Computed values

Task: estimate the PBEsol on HSE06 geometries result for a Mn substitutional on Mg in B1 magnesium oxide (charge +1, spin 2, about D4h symmetry, nucleus: Mg with 6 O at 2.07 to 2.12 Å, 2.99 Å from the atom with the most spin, mean of 4 alike).
Answer: CQ(²⁵Mg) 1.06 MHz and Voronoi atomic spin population ρ 0.003 electrons

Q: What does HSE06 give for a Mg substitutional on Hf adjacent to a S substitutional on O in monoclinic hafnia (charge +1, spin 1/2, on the O site with 3 Hf at a mean 2.08 Å, about C1 symmetry, nucleus: Mg with 6 O at 2.00 to 2.47 Å and 1 S at 2.43 Å, part of the defect, 2.43 Å from the atom with the most spin) (remark: this charge is never the stable one; the sign means little, as η is near 1)?
A: The CQ(²⁵Mg) is -7.91 MHz and the electric field gradient asymmetry parameter is 0.90.